bare monoclinic HfO2(001), surface Hf atom (bonded to 6 O; 0.9 Å below the adsorbate-free surface's top heavy atom) beside reacted Si2H6 (split into H5Si2 (on Hf and O) and H (on Hf)), coverage 0.95 per nm² | HSE06 ΔSCF on r2SCAN+rVV10 geometries (remark: its lab check passed, but had no case like this; the surface is metastable, as it has a lower form; its calibration, in a metal, may not carry over; other products may be lower; less sure for a transition metal in a compound) | Hf 4f7/2 binding energy (referenced to the vacuum level of the adsorbate-free surface, calibrated to one measured line) 22.08 eV